When CmCl3 (space group P63/m) (+3.6% shear strain between [11-20] and [1-100]) is calculated with DFT-r2SCAN, the lowest Γ-point phonon frequency excluding acoustic modes (imaginary reported as negative) is 63.61 1/cm.

When Co3Cu5 (space group P4/mmm) is calculated with DFT-r2SCAN, the lowest Γ-point phonon frequency excluding acoustic modes (imaginary reported as negative) is 68.39 1/cm.

When CsRbBr2F4 (space group R-3m) is calculated with PET-MAD-S 1.6 (machine-learned potential), the lowest Γ-point phonon frequency excluding acoustic modes (imaginary reported as negative) is 46.93 1/cm.

We ran DFT-r2SCAN on Pd2Ni3In2 (space group C2/m) and found that its lowest Γ-point phonon frequency excluding acoustic modes (imaginary reported as negative) is 76.76 1/cm.